| crystal | space group | case | theory | lowest optical phonon at the zone centre (negative if imaginary) [cm⁻¹] |
|---|---|---|---|---|
| Ag2CdSeSiTe3 | Cm | biaxial ε_∥ = -1.2%, (100) plane | r2SCAN | 26.57 |
| tin selenide (SnSe) | R-3m | - | LDA | 60.78 |